* RuGaF6 (space group R-3): HSE06 hybrid DFT (remark: doubtful) hole conductivity effective mass (directional harmonic mean) 9.128 m_0
* CoCu8 (space group I4/mmm): SevenNet-0 (machine-learned potential) formation enthalpy 0.1 eV per atom
* MgLaIrGe$_{2}$ (space group I$\bar{4}$m2), +3.6% uniaxial strain along [001], other dimensions held: DFT-LDA N(E) within ~0.2 eV of E$_{F}$ 0.522 states/eV per atom
* Fe2TeSeS2 (space group Pm), +3% biaxial strain in the (100) plane, other dimensions held: r2SCAN meta-GGA (remark: doubtful: the gap is so narrow that the bands may be crossed or inverted) calculated direct gap E$_{g}$,dir 0.433 eV
* SrCaCoMoO$_{6}$ (space group P4/n): SevenNet-l3i5 (machine-learned potential) volume 12 Å³ per atom
* TiNbMoCu (space group Pmmm): r2SCAN meta-GGA N(E) within ~0.4 eV of E$_{F}$ 0.834 states/eV per atom
* GePb$_{2}$ (space group P$\bar{3}$m1): DFT (PBEsol) volume 27 Å³ per atom
* PdCu4 (space group P42/m), -2.4% biaxial strain in the (001) plane: MEAM (force field) strain energy per atom 5.770 meV per atom, average in-plane stress (tensile positive) -3.423 GPa
* Y3C2 (space group R-3m), at 5 GPa: PET-MAD-S 1.6 (machine-learned potential) volume 19 Å³ per atom
* CrNbCN (space group P4/mmm), +2.4% biaxial strain in the (001) plane: TPSS N(E) within ~0.4 eV of E$_{F}$ 0.364 states/eV per atom, maximum local spin moment 2.582 Bohr magnetons
* CrPt3 (space group I4/mmm), spins parallel: TM total magnetic moment per atom 0.5 μ_B/atom; vs experiment: CrPt3 (Cu3Au type, Pm-3m): saturation moment per atom 0.545 μB (0 K, ordered state)
* calcium oxide (space group P6$_{3}$mc): TM calculated direct gap E$_{g}$,dir 3.396 eV; vs experiment: CaO (NaCl structure, Fm-3m): smallest direct gap 6.88 eV (2 K, at X)
* Mg$_{4}$CdS$_{4}$Te (space group I4/m): r2SCAN meta-GGA conduction-band effective mass 0.35 m_0
* CaLaAgS$_{2}$Se (space group Cmcm): MACE-MPA-0 (machine-learned potential) wavenumber of the lowest-lying optical phonon at the Brillouin zone centre (negative if imaginary) 43.28 cm^-1
* Cu$_{4}$LiAl (space group C2/m), -1% uniaxial strain along [001]: HISS (remark: doubtful: it relaxed to a cell whose proportions differ from the given one's by over 8%) N(E) within ~0.2 eV of E$_{F}$ 0.226 states/eV per atom, strain energy per atom 0.300 meV per atom, axial stress under uniaxial loading (tensile positive) -0.835 GPa
* Ta$_{3}$Cr$_{5}$ (space group Cmmm): OFR2 N(E) within ~0.2 eV of E$_{F}$ 0.706 states/eV per atom
* CoNi$_{2}$Al (space group P4/mmm): AM05 total magnetic moment per atom 0.4 μ_B/atom
* Ga$_{3}$TiSn$_{2}$N$_{2}$ (space group P3m1): DFT (PBEsol) wavenumber of the lowest-lying optical phonon at the Brillouin zone centre (negative if imaginary) -25.64 cm^-1
* C10H10Br4 (space group P21/c), at 2 GPa: rVV10 calculated direct gap E$_{g}$,dir 2.542 eV
* Cu4MgSn (space group C2/m), on the lattice of Cu4ZnSn: r2SCAN meta-GGA average nearest-neighbour interatomic distance 2.558 Å, ⟨d$_{NN}$⟩ (Mg site, 12-fold coordination) 2.687 Å
* HfTiN$_{2}$H$_{2}$ (space group P4mm): r2SCAN meta-GGA N(E) within ~0.2 eV of E$_{F}$ 0.069 states/eV per atom
* V$_{5}$InC$_{2}$ (space group Immm), on the lattice of V5AlC2: HSE06 hybrid DFT calculated band-gap energy 0.0 eV
* MoFe$_{3}$ (space group P6$_{3}$/mmc): r2SCAN meta-GGA (remark: doubtful: it relaxed to a cell whose proportions differ from the given one's by over 8%) total magnetic moment per atom 1.4 μ_B/atom
* Hg$_{4}$ZnSeTe$_{4}$ (space group I$\bar{4}$m2): Stillinger-Weber (force field) volume 31 Å³ per atom